| Formula | Symmetry | System | Functional | Remark | Result |
|---|---|---|---|---|---|
| tetragonal GaZn2Nb | P4/mmm | - | hybrid DFT (HSE06) | - | lowest optical phonon at the zone centre (negative if imaginary) 156.8 cm⁻¹ |
| trigonal ordered Mg0.125Cd0.875S0.125Se0.875 | P3m1 | -0.5% (0001) biaxial strain | hybrid DFT (HSE06) | - | lowest optical phonon at the zone centre (negative if imaginary) 18.20 cm⁻¹ |
| orthorhombic WTiV2S8 | Pmm2 | - | r²SCAN+D3(BJ) | - | lowest optical phonon at the zone centre (negative if imaginary) 28.95 cm⁻¹ |
| NaPtAgGe2 | I-4m2 | - | DFT (r2SCAN) | - | lowest optical phonon at the zone centre (negative if imaginary) 47.71 cm⁻¹ |
| monoclinic ZnNaRbS2 | C2/c | - | SevenNet-0 (machine-learned potential) | - | lowest optical phonon at the zone centre (negative if imaginary) 37.75 cm⁻¹ |
| tetragonal MoW4Nb3 | P4/mmm | - | DFT-PBEsol | - | lowest optical phonon at the zone centre (negative if imaginary) 64.57 cm⁻¹; resistivity from phonons at 300 K (in the basal plane) 3.940 μΩ cm; resistivity from phonons at 300 K (along c) 5.125 μΩ cm; electron-phonon coupling constant λ 0.226; electrons' mean free path at 300 K 19.78 nm |
| orthorhombic CN | Pnnm | -4.5% (010) biaxial strain | PET-OMat-S (machine-learned potential) | - | lowest optical phonon at the zone centre (negative if imaginary) 335.1 cm⁻¹ |
| orthorhombic CuSiO3 | Pmma | uniaxial ε_[010] = +3%, ε_⊥ = 0 | r²SCAN+D3(BJ) | not the ground state | lowest optical phonon at the zone centre (negative if imaginary) 34.93 cm⁻¹ |